transition-state theory on HSE06-D3(BJ)//r2SCAN+rVV10 with a ωB97M-V cluster correction run on Cl-terminated Si(001)-2×1 (except at the reaction site), reaction SbH3(g) → SbH2* + H* (dissociative adsorption) at the two atoms of one dimer (bare Si and bare Si), computational cell spanning 2.36 nm^2 (remark: r2SCAN+rVV10 missed its lab check on barriers) finished: log10 of the number of barrier crossings per second per free site from the gas at 1 Torr and 1000 °C = 4.3, base-10 logarithm of the forward reaction rate constant (s⁻¹) from the adsorbed complex at 400 °C = 7.8, base-10 logarithm of the forward reaction rate constant (s⁻¹) from the adsorbed complex at 600 °C = 9.0, base-10 logarithm of the forward reaction rate constant (s⁻¹) from the adsorbed complex at 800 °C = 9.7, base-10 logarithm of the forward reaction rate constant (s⁻¹) from the adsorbed complex at 1000 °C = 10.2
harmonic transition-state theory on RPBE//rev-vdW-DF2 run on decomposition of surface-bound BH₂ to surface-bound BH and hydrogen adatom on Ir(211) finished: 200 °C forward rate constant, log10(k/s⁻¹) = 13.0, 300 °C forward rate constant, log10(k/s⁻¹) = 13.1, 400 °C forward rate constant, log10(k/s⁻¹) = 13.1, 300 °C reverse rate constant per site at unit coverages, log10(k/s⁻¹) = 5.5